First-principles data

Task: estimate the r2SCAN+rVV10 result for a T-phase (P42/nmc) Hf0.5Zr0.5O2 (101) film with 5 layers of metal ions and vacuum on both sides (Miller indices referred to a 3.6 × 3.6 × 5.2 Å cell, alternating Hf and Zr planes, 2 O each replaced by 2 F per surface per 45 Å² cell) (remark: not checked against measurements; the k-mesh can miss a band edge).
Answer: IP (surface with the higher vacuum level) 9.23 eV, ionisation potential referenced to the lower of the two faces' vacuum levels 9.19 eV, electron affinity of the surface with the higher vacuum level 4.22 eV, electron affinity of the surface with the lower vacuum level 4.19 eV and calculated electronic band gap (counting any surface states) 5.01 eV